Calculated properties

formula & system & method & remark & thermodynamic charge transition level ε(+1/0) relative to the valence band maximum of monolayer MoS$_{2}$ [eV] \\
\hline
an O vacancy near the interface of amorphous HfO2 on monolayer MoS2 & 3.0 Å into the amorphous HfO2 from interface 2, at a site bonded to 4 Hf & HISS & one site in one model; one charge is only metastable; the same calculation in HSE06 missed its lab check & 3.02 \\